DFT results

| compound | space group | functional | result |
|---|---|---|---|
| rhombohedral Ba₂BiAt | R3̄m | r²SCAN+rVV10 | mean Ba Bader volume 32.1 Å³; mean Bi Bader volume 62.9 Å³; mean At Bader volume 63.0 Å³ |
| K8OI3Cl3 | R-3m | r²SCAN+rVV10 | hull distance 47 meV per atom; cohesive energy per atom 3.04 eV per atom; mass per unit volume 2.43 g/cm³; E_form (SOC) -1.801 eV per atom |
| BaRh2(P2O7)2 | P-1 | r²SCAN shifted to the HSE06 gap | energy at which direct absorption first reaches 1 per micrometre 3.86 eV; calculated blueshift of the absorption onset from the bandgap 0.10 eV; energy at which direct absorption first reaches 10 per micrometre 4.20 eV; α_direct at λ = 589 nm 0.00 per μm; limiting efficiency of a 0.5-micrometre-thick solar cell based on the direct absorption spectrum 0.1 % |
| orthorhombic CaHfZr₂N₄ | Imma | r2SCAN meta-GGA | DOS at the Fermi level (SOC included) 0.22 per eV per atom; binding energy per atom relative to free atoms (SOC included) 6.65 eV per atom |